DFT results

| compound | symmetry | system | method | result |
|---|---|---|---|---|
| Ca3Pt4Ga2 | C2/m | - | r2SCAN meta-GGA | volume 21 Å³ per atom |
| rhombohedral SnS2 | R-3m, #166 | manganese-on-tin substitution (Mn_Sn) (site 2 of 2), 1 in 12 | optB88-vdW+U | net spin moment of the cell 3 μB; largest spin moment on one atom 3.755 μB |
| rhombohedral Hg2Zn3Se4Te | R3m, #160 | (010) surface, 4.2 Å film | HSE06 hybrid DFT | electron affinity 3.6 eV |
| tetragonal AgIn2Sn2 | I4mm, #107 | (100) surface, 13.0 Å film | HISS | work function 4.1 eV |